DFT results

Crystal; Space group; System; Method; Formation energy per atom [eV per atom]; experiment
Mg8Si7PoF48; #2; -; DFT-r2SCAN; -3.51; -
HgBeTe2; #122; -; DFT-r2SCAN; -0.31; -
TlZnBO3; #2; -; DFT-r2SCAN; -1.83; -
GeB4O7; #2; -; DFT-r2SCAN; -2.29; -
Pr4Ru3Rh12Hg9B8; #12; -; DFT-r2SCAN; -0.49; -
LuOF; P4/nmm; -; DFT-r2SCAN; -4.11; -
Lu7Pt16Cu8Be; #44; -; DFT-r2SCAN; -0.84; -
CsBaCaH3S; #129; -; HSEsol; -1.00; -
ScO2; #12; -; DFT-r2SCAN; -3.14; -
HfGe7Si4Se24; #1; -; r²SCAN+rVV10; -0.43; -
TiTaTc2; Fm-3m; -; DFT-r2SCAN; -0.59; -
Ta2SiB2; #59; -; DFT-r2SCAN; -0.68; -
Ti7Al13; #123; nonmagnetic calculation; DFT-r2SCAN; -0.40; -
AgCuZnGeO4; #82; -; r²SCAN+rVV10; -1.16; -
In2Te5; #9; -; HSE06+D3; -0.26; In2Te5 (phase not stated): formation enthalpy -175.3 kJ/mol (298.15 K)
La3BiS6; #11; -; DFT-r2SCAN; -1.95; -
ZnSnP2; R-3m; -; r²SCAN+rVV10; -0.13; ZnSnP2 (I-42d): formation enthalpy -86.6 kJ/mol
BaCa2Ru4Si4; #107; -; DFT-r2SCAN; -0.71; -
AcN2; #152; -; DFT-r2SCAN; -0.93; -
Si25C23; #156; -; DFT-r2SCAN; -0.20; -
Ge3SiO8; P-421m; -; DFT-r2SCAN; -2.07; -
AgAlSiS4; #82; -; DFT-HSE06; -0.82; -
2H-MoS2; #194; -; rev-vdW-DF2; -0.95; formation enthalpy -275.4 kJ/mol (298 K)
AgMo2O7; #2; -; r²SCAN+U; -1.53; -